According to rev-vdW-DF2, the reaction HfHCpN* → HfH(Cp)* + N* on Hf/N-terminated HfN(100) (remark: this method puts whole depositions too far uphill) has a reaction energy with each species adsorbed separately of 2.53 eV.
According to RPBE//rev-vdW-DF2, the dissociation of adsorbed SiH3SiH2 into adsorbed SiH3 and SiH2 on the Ru/Si-terminated (110) surface of CsCl-structured RuSi bearing 8.2 Si atoms per nm² (slab cell with a surface area of 0.97 nm²) (remark: not checked against measurements; the surface itself rearranges; an adsorbed state may be short-lived; a pose with a barely broken bond is lower) has a reaction energy with each species adsorbed separately of -0.86 eV.
According to optB88-vdW//rev-vdW-DF2, the reaction Al(CH3)3* → Al(CH3)2* + CH3* on Al-terminated γ-TiAl(110) precovered with 3.7 CH3CH(CH3)O per nm² (slab cell with a surface area of 1.37 nm²) (remark: this method puts whole depositions too far uphill; an adsorbed state may be short-lived; it may split as it lands; the layer rearranges into a higher form than its reference, and a lower one may exist; the search may have missed a lower arrangement of the layer) has a reaction energy with each species adsorbed separately of -0.93 eV.
At the r2SCAN on r2SCAN+rVV10 geometries level, the reaction Si-O + HCl → Si-Cl + H-O of one molecule with one Si-O bond in glassy Al2SiO5 (local geometry of one site picked for a low-energy final state: 1.61 Å bond from the attacked Si (4 O ligands) to the leaving O (bound to 1 Si and 1 Al, 113° apart)) (remark: the same calculation in r2SCAN+rVV10 missed its lab check on reaction energies; a learned potential made the glass; other bonds change too; the search is unsure in glasses with a metal; the molecule splits at another bond first) shows an energy of reaction from the separated gas molecule and glass, negative when energetically favored of 0.33 eV.